First-principles data

Zr-Rh-Al compound ZrRhAl2 (P4/mmm), substitutional tin impurity at the aluminum site (SnAl), on 1 of 16 sublattice sites by HSE06 hybrid DFT -> substitution energy 0.83 eV
CdSnPSb (I212121), In substituting for Sn, 1 in 8 by DFT-LDA (remark: doubtful: it includes the strain energy of another functional's geometry) -> substitution energy -0.02 eV
MgY2Zn3 (P-3m1), Ti substituting for Y (site 3 of 3), 1 in 12 by r2SCAN+D3(BJ)-ATM -> substitution energy 0.85 eV
UIr2Si2 (uranium iridium silicide) (I4/mmm), substitutional strontium impurity at the uranium site (SrU), on 1 of 6 sublattice sites by r2SCAN meta-GGA (remark: doubtful: it includes the strain energy of another functional's geometry) -> substitution energy 0.22 eV
Cu-Sn compound CuSn2 (Fm-3m), substitutional lead impurity at the tin site (PbSn), on 1 of 16 sublattice sites by optB88-vdW (remark: doubtful: it includes the strain energy of another functional's geometry) -> substitution energy 0.06 eV
CdZn5S2Se4 (P1), substitutional silver impurity at the zinc site (AgZn) (site 5 of 5), on 1 of 10 sublattice sites by DFT (PBEsol) -> substitution energy 1.86 eV
Zr-Au-Zn compound ZrAuZn2 (F-43m), substitutional cadmium impurity at the zinc site (CdZn) (next to 4 Au and 4 Zn), on 1 of 16 sublattice sites by MACE-MPA-0 (machine-learned potential) -> substitution energy 0.15 eV
InGa2As3 (indium gallium arsenide) (P1), substitutional tin impurity at the indium site (SnIn), on 1 of 6 sublattice sites by HSE06 hybrid DFT (remark: doubtful: it includes the strain energy of another functional's geometry) -> substitution energy 1.49 eV
TlInBr3 (thallium indium bromide) (R3), substitutional gallium impurity at the thallium site (GaTl) (site 1 of 2), on 1 of 6 sublattice sites by HSE06 hybrid DFT -> substitution energy 0.88 eV
TaMoN (P4/nmm), Re substituting for Ta, 1 in 8 by r2SCAN+SOC -> substitution energy 3.46 eV
Rh3S8 (rhodium sulfide) (R-3), substitutional bromine impurity at the sulfur site (BrS) (4-fold site), on 1 of 24 sublattice sites by MS-B86bl (remark: doubtful: it includes the strain energy of another functional's geometry) -> substitution energy 1.19 eV
ordered Rb0.5K0.5MgH3 (P4/mmm), substitutional barium impurity at the potassium site (BaK), on 1 of 4 sublattice sites by DFT (PBEsol) -> substitution energy -0.35 eV
Cu (copper), antimony at a substitutional site (SbCu), on 1 of 27 sublattice sites by HSE06 hybrid DFT (remark: doubtful: it includes the strain energy of another functional's geometry) -> substitution energy 0.24 eV
ordered Mg7In0.5Ga0.5 (P4/mmm), substitutional aluminum impurity at the gallium site (AlGa), on 1 of 4 sublattice sites by PET-OMAD-S (machine-learned potential) -> substitution energy 0.36 eV
Ti4Zr2C5 (titanium zirconium carbide) (C2/m), substitutional niobium impurity at the zirconium site (NbZr), on 1 of 6 sublattice sites by r2SCAN meta-GGA -> substitution energy 0.84 eV
CoPSe (cobalt phosphoselenide) (P21/c), substitutional silicon impurity at the phosphorus site (SiP), on 1 of 8 sublattice sites by DFT (PBEsol) -> substitution energy 0.61 eV